rSCAN gives CHf₂N₂Zr₂ (R3m) ((0001) in-plane biaxial strain of +0.75%) a density of electronic states g(E) within roughly 0.2 eV on either side of the Fermi level of 0.439 states/eV per atom.